DFT results

[r2SCAN meta-GGA] TbCuW2O8 (P-1): energy spacing of the two uppermost valence bands = 0.00 eV